Formula	Symmetry	Case	Method	Remark	Surface energy [J/m²]
rhombohedral Fe2CoNi	R3m, No. 160	(11-20)-oriented surface, film thickness 7.4 Å	HSE06	doubtful: it includes the strain energy of another functional's geometry	1.61
KScSeTe	R3m	(11-20) surface, 8.2 Å film	HSE03	doubtful: it includes the strain energy of another functional's geometry	0.39
tetragonal CrCoPt2	I4/mmm, No. 139	(100)-oriented surface, film thickness 3.7 Å	optPBE-vdW	not the ground state	2.28
hexagonal Sr2Zn6Ga3	P-62m, No. 189	(10-10)-oriented surface, film thickness 13.3 Å	r²SCAN+D3(BJ)-ATM	doubtful: it includes the strain energy of another functional's geometry	0.89
GeSi3C	R-3m	(11-20) surface, 5.4 Å film	r²SCAN+SOC	doubtful: it includes the strain energy of another functional's geometry	1.10
rhombohedral CaRhSb2	R3m, No. 160	(11-20)-oriented surface, film thickness 4.3 Å	PBEsol	-	0.86
monoclinic YInGaN3	P21, No. 4	(001)-oriented surface, film thickness 10.6 Å	PET-OMat-S+D3(BJ) (machine-learned potential)	-	1.62
tetragonal RuRh3	P4/mmm, No. 123	(110)-oriented surface, film thickness 5.7 Å	r2SCAN	-	2.78
orthorhombic Ti3Rh	Cmcm, No. 63	(001)-oriented surface, film thickness 17.5 Å	rVV10	doubtful: it includes the strain energy of another functional's geometry	2.21
Pd4Cu	I4/mmm	(110) surface, 5.8 Å film	PET-OMat-S (machine-learned potential)	-	1.52
cubic IrNiSi	F-43m, No. 216	(110)-oriented surface, film thickness 3.8 Å	r²SCAN+rVV10	-	2.61
cubic ZrAuZn2	Fm-3m, No. 225	(110)-oriented surface, film thickness 4.5 Å	TM	doubtful: it includes the strain energy of another functional's geometry	1.51
hexagonal Sc2ZnAl3	P63/mmc, No. 194	(10-10)-oriented surface, film thickness 13.8 Å	SG4	doubtful: it includes the strain energy of another functional's geometry	1.55
purple plague (AuAl2)	-	(311)-oriented surface, film thickness 12.7 Å	PBEsol+D3	doubtful: it includes the strain energy of another functional's geometry	1.95
tetragonal CaPt2GeSi	P4/nmm, No. 129	(100)-oriented surface, film thickness 6.4 Å	vdW-DF3-opt2	doubtful: it includes the strain energy of another functional's geometry	1.13
monoclinic Zr2CoGe2	C2/m, No. 12	(010)-oriented surface, film thickness 7.9 Å	HSE06	doubtful: it includes the strain energy of another functional's geometry	2.28
Ta2Mo2C3	C2/m	(010) surface, 4.6 Å film	PET-OMat-S (machine-learned potential)	-	2.85
Hg3Zn2Te5	R3m	(11-20) surface, 6.7 Å film	SevenNet-0+D3(BJ) (machine-learned potential)	-	0.32
Pd3CuGa2	Ibam	(010) surface, 13.1 Å film	HSE06	doubtful: it includes the strain energy of another functional's geometry	1.11
monoclinic Nb2Se	C2/m, No. 12	(100)-oriented surface, film thickness 13.9 Å	MACE-MPA-0 (machine-learned potential)	-	0.97
tetragonal HfZrO4	I41/amd, No. 141	(110)-oriented surface, film thickness 3.6 Å	r2SCAN	-	1.09
rhombohedral YScAl2N4	R3m, No. 160	(11-20)-oriented surface, film thickness 7.8 Å	PBEsol	-	2.26
monoclinic Mg3ZnAl	C2/m, No. 12	(110)-oriented surface, film thickness 4.2 Å	r2SCAN	-	0.75
RuPtNi2	I-4m2	(100) surface, 5.4 Å film	r2SCAN	-	2.63
trigonal GaAl3P2As2	P3m1, No. 156	(11-20)-oriented surface, film thickness 7.9 Å	HSE06	-	0.75
BaMoF6	R-3m	(11-20) surface, 3.7 Å film	r²SCAN+D3(BJ)-ATM	-	0.28
rhombohedral Sc2SiSe	R-3m, No. 166	(11-20)-oriented surface, film thickness 5.7 Å	LDA	doubtful: it includes the strain energy of another functional's geometry	1.60
orthorhombic BaSbO2Cl	Cmcm, No. 63	(100)-oriented surface, film thickness 11.6 Å	HSE06	-	0.75
monoclinic LiCdInSe3	Cm, No. 8	(010)-oriented surface, film thickness 10.5 Å	r²SCAN+SOC	doubtful: it includes the strain energy of another functional's geometry	0.40
MgCuP	P63mc	(10-10) surface, 13.7 Å film	r²SCAN+rVV10	-	1.52
tetragonal RhNbO4	I41md, No. 109	(110)-oriented surface, film thickness 11.9 Å	PBEsol	-	1.28
SrZn2AlSi	I4mm	(100) surface, 10.6 Å film	r²SCAN+D3(BJ)	-	1.16